Simulation summary

Q: What does GGA-PBE give for NbTiC2 in P4/mmm, tetragonal?
A: The density of states within about 0.2 eV of the Fermi level is 0.320 states/eV per atom and the mean Fermi velocity is 6.259 10⁵ m/s.

Task: estimate the SCAN result for CoMoSi4 in R-3m, rhombohedral (at a pressure of 1.5 GPa).
Answer: density of states within about 0.2 eV of the Fermi level 0.333 states/eV per atom